Computed values

Calculations on the (1 0 1) face of Hf5MoRu4 (space group P4/mmm) (12.6 Å film) with vdW-DF-C09 (remark: doubtful: it includes the strain energy of another functional's geometry) yield a surface energy σ of 3.31 J/m2. With PBEsol, we obtain for Pt7Cu4 (space group P-1) a density of electronic states g(E) within roughly 0.4 eV on either side of the Fermi level of 0.909 states/eV per atom. Calculations on a neutral tellurium vacancy defect (site 4 of 4) in AuGaTe2 (space group P1) (32-atom cell, from the pure elements) with rVV10 yield an energy of formation of 1.06 eV. Calculations on a neutral Ni-on-Al antisite in Ti2Ru2NiAl (space group P3m1) (36-atom cell, from the pure elements) with SevenNet-l3i5 (machine-learned potential) yield an energy of formation of 1.43 eV.